Computed values

With PBEsol, we obtain for In₃GaAlAs₂Sb₃ (Cm, monoclinic) an incompressibility of 51 GPa.
Calculations on the Ti-Nb-Co compound TiNb₂Co (Imm2, orthorhombic) with r2SCAN (remark: without LO-TO splitting) yield a highest optical phonon frequency at Γ of 275 1/cm.
Calculations on P₈SeS₃ (Cm, monoclinic) with r2SCAN+D3(BJ) yield an average volume per atom of 20 Å³/atom.
Calculations on the Li-Zn compound Li₃Zn (P6̄m2, hexagonal) with rSCAN yield a near-Fermi-level density of states (DOS, window half-width ≈ 0.2 eV) of 0.354 states/eV per atom and a mean carrier speed at the Fermi energy of 8.775 10⁵ m/s.
Calculations on BaSr3Ni4Si4 (I4mm) (at 1 GPa) with N12 yield a calculated bandgap of 0.0 eV.
Calculations on the Nb-Pt compound Nb₂Pt (I4/mcm, tetragonal) with PBEsol yield a formation energy of -0.4 eV/atom.
Calculations on the Zr-Ag-In compound ZrAg₂In (P2/m, monoclinic) with PBEsol yield an average volume per atom of 20 Å³/atom.
Calculations on Ca₃Ni₂O₅ (calcium nickel oxide) (Immm, orthorhombic) with r2SCAN+rVV10 yield a net magnetization of 0.0 μ_B/atom.
With r2SCAN, we obtain for Sc3In3AlGaN8 (P2/m) a direction-averaged optical dielectric constant of 8.068 and a direction-averaged n(0) of 2.841.
Calculations on NbPtMo2S8 (P-6m2) with rVV10 yield a calculated bandgap of 0.0 eV.
Calculations on the Ti-Pd compound Ti₂Pd₃ (C2/m, monoclinic) with AM05 (remark: doubtful: it includes the strain energy of another functional's geometry) yield a formation energy of -0.6 eV/atom.
Calculations on the Y-Ru-Ga compound YRu₂Ga₃ (P6/mmm, hexagonal) with PBEsol yield a near-Fermi-level density of states (DOS, window half-width ≈ 0.2 eV) of 1.044 states/eV per atom, a Voigt–Reuss–Hill shear modulus of 58.53 GPa, a VRH Young's modulus of 154.7 GPa, a single-crystal elastic constant C11 of 190.4 GPa, a single-crystal elastic constant C12 of 95.68 GPa and a single-crystal elastic constant C13 of 118.1 GPa.